{"formula": "In7NP6", "sg": "Imm2", "xc": "HSE06", "calculated widest band gap in the vicinity of the Fermi level [eV]": 0.467, "calculated HOMO-LUMO gap [eV]": 0.467}